Computed values

crystal; space group; system; method; remark; V_rel (q = +3, EF = VBM) [Å³]; relaxation volume of the defect with charge +3, electron chemical potential at the CBM [Å³]; slope of defect formation energy vs. (001) biaxial tensile strain, charge state +3, Fermi level at VBM [meV/%]; strain sensitivity of the charged-state formation energy at the VBM, q = +3, uniaxial tensile stress along [100], signed per unit tensile strain [meV/%]
monoclinic HfO2; P21/c; C on O's site next to Lu on Hf's site, in its lowest form at each charge; HSE06; not checked against measurements; 9.5; 9.7; -153; 11